When In3GaP4 (space group Cm) is calculated with PBEsol, the unit-cell edge length a is 7.062 Å, the lattice parameter b is 4.082 Å, the unit cell dimension c is 13.56 Å, the mass density is 4.642 g/cc, the average nearest-neighbor distance is 2.470 Å and the average distance d_avg from Ga to the 4 nearest atoms is 2.430 Å.

When Se substituting for B in NaPt3B (space group P6/mmm) (25% Se) is calculated with r2SCAN, the unit-cell edge length a is 5.645 Å, the unit cell dimension c is 5.701 Å, the average distance from the impurity site to the 6 nearest atoms is 2.357 Å and the relative change in volume per atom is 6.484 %.

We ran PBEsol on corundum-type Ti2O3 (space group R-3c) and found that its unit-cell edge length a is 5.044 Å and its unit cell dimension c is 13.89 Å. Experimentally, Ti2O3 (R-3c) has a = 5.16, c = 13.57 Å.

When Hf2Zr2N3 (space group R3m) (with -0.8% equibiaxial strain parallel to (0001) in the ordered crystal's frame) is calculated with PBE, the unit-cell edge length a is 3.195 Å and the unit cell dimension c is 32.11 Å.

When an arsenic dopant on a selenium site (AsSe) (next to 3 Ti) in TiPtSe4 (space group P-3m1) (substituted fraction x = 1/16) is calculated with PBE+D3(BJ), the unit-cell edge length a is 3.637 Å, the unit cell dimension c is 10.73 Å, the average distance from the impurity site to the 3 nearest atoms is 2.569 Å and the relative change in volume per atom is -0.910 %.

When a lithium dopant on a cadmium site (LiCd) (site 5 of 5) in Cd5Zn2SSe6 (space group R3m) (dopant: Li, 20%) is calculated with PBEsol, the unit-cell edge length a is 4.100 Å, the unit cell dimension c is 73.01 Å, the average distance from the impurity site to the 4 nearest atoms is 2.565 Å and the relative change in volume per atom is -2.368 %.

When Ti3CN2 (space group P-3m1) is calculated with r2SCAN, the unit-cell edge length a is 3.016 Å and the unit cell dimension c is 7.385 Å.

When a vanadium dopant on a tungsten site in δ-WN (space group P-6m2) (substituted fraction x = 1/18) is calculated with PBE, the unit-cell edge length a is 2.866 Å, the unit cell dimension c is 2.883 Å, the average distance from the impurity site to the 6 nearest atoms is 2.172 Å and the relative change in volume per atom is -0.845 %.